At the r²SCAN+rVV10 level, an unsupported (001) thin film of brookite-phase TiO2 with 6 cation layers (orientation given for a 9.2 × 5.4 × 5.1 Å bulk cell, each surface carrying 3 adsorbed H2O per 50 Å²) (remark: not checked against measurements) shows a surface stress σ_s parallel to the 5.44 Å side of the cell (+ tensile, − compressive) of 0.66 N/m, an in-plane surface stress normal to the 5.44 Å lattice vector (positive = tensile) of 0.59 N/m and an absolute in-plane shear surface stress parallel to the 5.44 Å cell edge of 0.68 N/m.